r2SCAN run on tetragonal LiSr2CoN2 (P4_2/mnm) finished: effective mass of electrons in the (001) plane = 0.94 mₑ, electron effective mass along c = 0.54 mₑ
r²SCAN+rVV10 run on orthorhombic Cs2HgSe2 (Pbam) finished: effective mass of electrons along the crystallographic a axis = 0.30 mₑ, b-axis electron effective mass = 0.77 mₑ, electron effective mass along c = 0.89 mₑ
r²SCAN+rVV10 run on triclinic C14H10FNOS (P-1) finished: effective electron mass at 14° to the [1−10] direction = 26 mₑ, electron effective mass m* along a direction tilted 20° from the reciprocal axis b* = 27 mₑ
r²SCAN+rVV10 run on monoclinic CH8BLiN2O (C2/c) finished: b-axis electron effective mass = 1.6 mₑ, electron effective mass along a direction 19° from [100] = 1.9 mₑ, effective mass of electrons at an angle of 19° to the normal of the ab plane = 5.2 mₑ
r²SCAN+U run on trigonal Ba3MnFe2O8 (P-3m1) finished: effective mass of electrons in the (001) plane = 2.0 mₑ
r2SCAN run on orthorhombic BaB2S4 (Cccm) finished: electron effective mass along c = 0.58 mₑ, b-axis electron effective mass = 0.65 mₑ, effective mass of electrons along the crystallographic a axis = 0.73 mₑ
r²SCAN+rVV10 run on tetragonal CaAl2Se4 (P4/nbm) finished: effective mass of electrons in the (001) plane = 0.63 mₑ, electron effective mass along c = 0.25 mₑ
r²SCAN+U run on PbMo(BO3)2 (R-3) finished: effective mass of electrons in the (001) plane = 1.9 mₑ
r2SCAN run on tetragonal Na5TbW4O16 (I4_1/a) finished: effective mass of electrons in the (001) plane = 4.2 mₑ, electron effective mass along c = 8.6 mₑ
r²SCAN+rVV10 run on monoclinic C4H11GaN2S2 (P2_1/c) finished: effective mass of electrons along the crystallographic a axis = 1.1 mₑ, b-axis electron effective mass = 19 mₑ, effective electron mass along c* = 37 mₑ
r²SCAN+U run on tetragonal NaNiGaF6 (P4_2nm) finished: effective mass of electrons in the (001) plane = 44 mₑ, electron effective mass along c = 49 mₑ
r2SCAN run on orthorhombic InSnF5 (Immm) finished: b-axis electron effective mass = 0.57 mₑ, effective mass of electrons along the crystallographic a axis = 0.60 mₑ, electron effective mass along c = 0.93 mₑ
r²SCAN+rVV10 run on monoclinic RbNaInCl3 (P2_1/m) finished: b-axis electron effective mass = 0.71 mₑ, electron effective mass m* parallel to the reciprocal axis a* = 0.99 mₑ, electron effective mass along c = 3.7 mₑ
r²SCAN+rVV10 run on rhombohedral Cs2Rb2HgP2 (R-3m) finished: effective mass of electrons in the (001) plane = 0.36 mₑ, electron effective mass along c = 0.25 mₑ
r²SCAN+rVV10 run on triclinic C24H20N6O2 (P-1) finished: electron effective mass along a direction 3° from [100] = 4.2 mₑ, effective electron mass at 11° to the [01−1] direction = 8.0 mₑ, effective electron mass at 21° to the [011] direction = 18 mₑ
r²SCAN+U+rVV10 run on Mg2VI6 (P-31m) finished: effective mass of electrons in the (001) plane = 4.8 mₑ, electron effective mass along c = 3.4 mₑ
r²SCAN+rVV10 run on monoclinic C16H16O5 (P2_1) finished: b-axis electron effective mass = 7.6 mₑ, effective mass of electrons along the crystallographic a axis = 11 mₑ
r2SCAN run on monoclinic Sr2MoO5 (C2/m) finished: effective mass mn* for electrons 17° away from the c axis = 7.2 mₑ, b-axis electron effective mass = 7.9 mₑ, effective mass of conduction electrons along a direction inclined 17° to the reciprocal lattice vector a* = 15 mₑ
r2SCAN run on tetragonal Ce2PoO2 (I4/mmm) finished: effective mass of electrons in the (001) plane = 1.1 mₑ, electron effective mass along c = 5.1 mₑ
r²SCAN+rVV10 run on monoclinic CsGaSe3 (P2_1/c) finished: electron effective mass along a direction 2° from [100] = 0.97 mₑ, b-axis electron effective mass = 1.0 mₑ, effective mass of electrons at an angle of 2° to the normal of the ab plane = 1.2 mₑ
r2SCAN run on monoclinic LaNb3O9 (P2_1/m) finished: b-axis electron effective mass = 0.59 mₑ, effective mass mn* for electrons 7° away from the c axis = 1.5 mₑ, effective mass of conduction electrons along a direction inclined 7° to the reciprocal lattice vector a* = 4.1 mₑ
r2SCAN run on rhombohedral ZnRhF6 (R-3) finished: effective mass of electrons in the (001) plane = 18 mₑ, electron effective mass along c = 8.7 mₑ
r²SCAN+rVV10 run on C8H6AgF6N4P (Fdd2) finished: b-axis electron effective mass = 2.6 mₑ, electron effective mass along c = 6.0 mₑ, effective mass of electrons along the crystallographic a axis = 10 mₑ
r²SCAN+rVV10 run on monoclinic C4H6CuO6 (P2_1/c) finished: effective mass of electrons at an angle of 11° to the normal of the ab plane = 12 mₑ, b-axis electron effective mass = 20 mₑ, electron effective mass along a direction 11° from [100] = 22 mₑ